CH2CHCCH2O(ads) → CHCHCCH2O(ads) + H(ads) on the Ru(10-15) surface
functional: harmonic transition-state theory on RPBE//rev-vdW-DF2
log10 of the forward rate constant in s⁻¹ at 200 °C: 9.9
log10 of the forward rate constant in s⁻¹ at 300 °C: 10.5
log10 of the forward rate constant in s⁻¹ at 400 °C: 10.8
300 °C reverse rate constant per site at unit coverages, log10(k/s⁻¹): 7.0

MoOF2(ads) → MoF2(ads) + O(ads) on the Mo(110) surface
functional: harmonic transition-state theory on rev-vdW-DF2
remark: this method missed its lab check on barriers; the saddle has no imaginary mode on a rigid slab; the barrier may be too low, as DFT didn't follow the whole path
log10 of the forward rate constant in s⁻¹ at 200 °C: 9.9
log10 of the forward rate constant in s⁻¹ at 300 °C: 10.3
log10 of the forward rate constant in s⁻¹ at 400 °C: 10.6
300 °C reverse rate constant per site at unit coverages, log10(k/s⁻¹): 4.7